Crystal & Space group & System & Method & Total spin population on the B atoms [electrons] & Total spin population on the C atoms [electrons] & Total spin population on the N atoms [electrons] \\
\hline
cubic boron nitride & F-43m & complex of B-site C and a N-site vacancy (C_B–V_N), q = +1, S = 1/2, approximately C_3v symmetry & PBEsol on HSE06 geometries & 0.34 & 0.51 & 0.15 \\